DFT (r2SCAN) predicts that Hg2Zn2Se3Te [R3m] has a mean atomic volume of 27.6 Å³/atom.